Tl3ReO5 (space group P63mc) was studied in r²SCAN, where its density equals 7.72 g cm⁻³ and its cohesive energy (E_coh) equals 4.37 eV atom⁻¹.

Within r²SCAN, Rh3Sn (space group I4/mmm) is found to have a density of 11.73 g cm⁻³, a ΔE vs. competing phases of 12 meV per atom, a cohesive energy (E_coh) of 5.16 eV atom⁻¹ and a total density of states (TDOS) at E_F of 0.89 per eV per atom.

Li2Ga2Te3 (space group C2/m) was studied in r²SCAN+D4, where its density equals 4.81 g cm⁻³ and its ΔE vs. competing phases equals 60 meV per atom.

Within r²SCAN+rVV10, KLiAg2S2 (space group P21/m) is found to have a density of 4.18 g cm⁻³ and a cohesive energy (E_coh) of 3.25 eV atom⁻¹.